Ba2BiSb3 (space group C2/m) by r²SCAN (remark: doubtful: this method may have relaxed the cell to another structure than the given one) -> ΔH_mix relative to BaBi2 (Fd-3m) and BaSb2 (Fd-3m) -2.831 meV/atom
monoclinic BiBaSb (space group C2/c) by r²SCAN (remark: doubtful: this method may have relaxed the cell to another structure than the given one) -> ΔH_mix relative to BaBi2 (Fd-3m) and BaSb2 (Fd-3m) 3.161 meV/atom